With LDA, we obtain for Cu₄PtCo in P-3m1 a magnetic moment of 0.25 μB per atom.
Calculations on PdHf₂P₂ in P6₃/mmc with r2SCAN+SOC yield an electronic density of states near the Fermi level (within about 0.2 eV) of 0.162 states/eV per atom.
Calculations on Se replacing S (Se(S)) in Hg₃STe₂ in C2 (doped with 11.1% selenium) with PBEsol yield a theoretical widest DOS gap near the Fermi level EF of 0.476 eV and a theoretical HOMO-LUMO gap of 0.476 eV.
With HSE06, we obtain for Fe₇Si in I4/mmm (remark: doubtful: it includes the strain energy of another functional's geometry) an enthalpy of formation of -0.01 eV atom⁻¹.
With r²SCAN, we obtain for a (010)-cut slab of AgFeY₃ (with a thickness of about 8 Å, orientation given in the ordered crystal's own axes) an electron work function of 2.90 eV.
Calculations on Al replacing Cr (Al(Cr)) (site 2 of 2) in TaCr₃Cu₂S₈ in P2/m (1 out of 6) with HSE06 (remark: not the ground state) yield an electronic density of states near the Fermi level (within about 0.4 eV) of 0.017 states/eV per atom, a total magnetization of the cell of 15 Bohr magnetons and a maximum site-projected spin moment of 2.891 Bohr magnetons.
With optPBE-vdW, we obtain for the (001) Na₅BrI₄ surface in I4/mmm (15.8 Å thick) a theoretical smallest valence-to-conduction band gap at the same k-point of 3.701 eV.
Calculations on a 2D form of PtVS₂Se₂ in C2/m (thickness 1 layer) with MACE-MPA-0 (machine-learned potential) (remark: doubtful: it includes the strain energy of another functional's geometry) yield an enthalpy of formation of -0.54 eV atom⁻¹.
Calculations on Ni₄Pd₃Pt in I4/mmm with PBEsol yield an electronic density of states near the Fermi level (within about 0.2 eV) of 1.570 states/eV per atom, a spin polarization near the Fermi level of -68.61 %, an arithmetic mean of the Voigt and Reuss shear moduli of 88.99 GPa, an aggregate Young's modulus Y (VRH) of 235.3 GPa, a c11 of 309.6 GPa and a c12 of 169.3 GPa.
With r²SCAN, we obtain for PdLaGeN in P4/nmm a unit-cell parameter a of 3.978 Å and a c of 8.876 Å.
Calculations on Ag₂Zn₂Cd₆Sr in Amm2 with MS-B86bl yield a volume of 21.9 Å³ per atom.
Calculations on Zr12O3N in P312 with MACE-MPA-0 (machine-learned potential) yield a bulk modulus of 134 GPa.